crystal, symmetry, system, method, result
CdRaSbF, "P4/nmm, tetragonal", "neutral missing Sb atom, 32-atom host supercell", DFT-r2SCAN, average outward displacement of the defect's nearest neighbors -0.279 Å; maximum host-atom displacement 0.279 Å
Y₃NdS₆, "P2₁/m, monoclinic", "(100) slab, film thickness 10.3 Å", DFT-PBEsol, average nearest-neighbor distance ⟨dNN⟩ 2.656 Å; separation of the film's two opposite outermost atomic planes 9.763 Å; shortest nearest-neighbor distance 2.467 Å